Computed values

Calculations on an O atom (bonded to 1 In and 2 Ga at 1.86 to 2.12 Å) in amorphous InGaO_x (In/Ga = 1/5) (defect-free quenched configuration #7) with r²SCAN (remark: such values missed their lab check; a learned potential made the glass) yield a C_Q (e²qQ/h) of ¹⁷O of 4.55 MHz and an asymmetry parameter η of the electric field gradient tensor of 0.64.

Calculations on the Cl_O–Si_Zr center in monoclinic zirconia (charge 0, spin 1/2, on the O site with 3 Zr at a mean 2.09 Å, about C1 symmetry, nucleus: O with 4 Zr at 2.14 to 2.30 Å, 3.83 Å from the atom with the most spin) with r2SCAN on HSE06 geometries (remark: this charge is never the stable one; in a test radical the isotropic part was over 25% off the all-electron value) yield a ¹⁷O Fermi contact term of -3.04 MHz and an anisotropic part b of the ¹⁷O hyperfine interaction (A∥ = a_iso + 2b) of -3.07 MHz.

Calculations on a Ni_Si center in Si2N2O (disilicon dinitride oxide) (space group Cmc21, #36) (charge +1, spin 5/2, about C1 symmetry, nucleus: Si with 1 O at 1.61 Å and 3 N at 1.71 to 1.76 Å, 3.12 Å from the atom with the most spin) with r2SCAN on HSE06 geometries (remark: the isotropic part lacks core polarization) yield an isotropic hyperfine interaction with the ²⁹Si nucleus of 4.02 MHz and a ²⁹Si anisotropic hyperfine parameter b (with A∥ = a + 2b) of -0.35 MHz.

Calculations on an adlayer of CuCp on Al/Cu-terminated η2-CuAl(001) (axes b < c < a) (periodic surface cell of 1.48 square nanometres) with r2SCAN+rVV10//rev-vdW-DF2 (remark: not checked against measurements) yield an average formation energy per adsorbate at a coverage of 0.7 nm⁻², relative to bulk Cu and gas-phase CH4 and H2 of 5.90 eV, an average formation energy per adsorbate at a coverage of 1.4 nm⁻², relative to bulk Cu and gas-phase CH4 and H2 of 5.97 eV, an average formation energy per adsorbate at a coverage of 2.0 nm⁻², relative to bulk Cu and gas-phase CH4 and H2 of 5.91 eV, an average formation energy per adsorbate at a coverage of 2.7 nm⁻², relative to bulk Cu and gas-phase CH4 and H2 of 5.98 eV, an average formation energy per adsorbate at a coverage of 3.4 nm⁻², relative to bulk Cu and gas-phase CH4 and H2 of 6.09 eV and an average formation energy per adsorbate at a coverage of 4.1 nm⁻², relative to bulk Cu and gas-phase CH4 and H2 of 6.23 eV.